Simulation summary

## gaseous IrOBr, name: bromooxoiridium
ωB97X-D3(BJ) results
harmonic vibrational wavenumber (mode 1 of 3, in increasing order): 109 1/cm
harmonic vibrational wavenumber (mode 2 of 3, in increasing order): 290 1/cm
harmonic vibrational wavenumber (mode 3 of 3, in increasing order): 1059 1/cm

## p(2×2)-O/Ir(111) (0.25 ML, fcc hollow), F atom (bonded to B; one of 2 alike) of intact adsorbed BF3, coverage 0.98 per nm²
r²SCAN on r²SCAN+rVV10 geometries results
remark: a bond of the surface opens
net Bader charge of the fluorine atom in the ground state: -0.83 e
final-state partial charge on F from Bader analysis, including the charge of the core hole: -0.01 e
adsorbate's uptake of Bader electrons in response to core ionisation (overstates the charge transfer): 0.22

## monoclinic Ga₂O₃, point defect C_O, on the O site with 3 Ga neighbours at a mean 1.87 Å, net spin 0 μB at charge +2 and 1 μB at charge +1, in a metastable form at charge +2
DD-r²SCAN results
remark: one charge is never the lowest (negative U); a lower electronic state was found; such values missed their lab check
structural relaxation energy of the q = +2 state from the atomic positions of the q = +1 state: 1.52 eV
dimensionless Huang–Rhys coupling constant S for the defect relaxing in charge state +2 from its charge +1 geometry: 42
1D effective phonon energy ħΩ, charge +2, +2/+1 CCD: 32 meV
structural relaxation energy of the q = +1 state from the atomic positions of the q = +2 state: 1.69 eV
dimensionless Huang–Rhys coupling constant S for the defect relaxing in charge state +1 from its charge +2 geometry: 45
1D effective phonon energy ħΩ, charge +1, +2/+1 CCD: 34 meV

## fluorine–manganese neutral-atom pair in isolation, lowest electronic state found, relative to the separate atoms
scalar-relativistic Hartree-Fock results
remark: not checked against measurements
energy relative to the separated atoms at R = 0.125 Å: 10969.9 eV
energy relative to the separated atoms at R = 0.15 Å: 7955.4 eV
energy relative to the separated atoms at R = 0.2 Å: 4531.4 eV
energy relative to the separated atoms at R = 0.25 Å: 2809.4 eV
energy relative to the separated atoms at R = 0.3 Å: 1871.6 eV
energy relative to the separated atoms at R = 0.35 Å: 1313.3 eV